First-principles data

With r2SCAN+rVV10, we obtain for a regular Si-O bond near the interface of HfO2/nitrided SiO2 on Si(001) (1.4 Å into the amorphous SiO2 from interface 2, the first interface of SiO2 with HfO2, total charge 0, reaction: Si-O + H2 → Si-H + H-O) (remark: one path at one site in one model; an end point may not be fully relaxed; not checked against measurements) an apparent activation energy relative to the separated neutral site and gas-phase H2 of 2.14 eV and a FS energy referenced to the separated reactants, neutral site and gas-phase H2 of 1.62 eV.